Calculated properties

ordered InSbSe₁.₅Te₁.₅ (space group C2/m, monoclinic), nanosheet, 1 ML by rVV10 -> DOS within ~0.2 eV of EF 0.574 states/eV per atom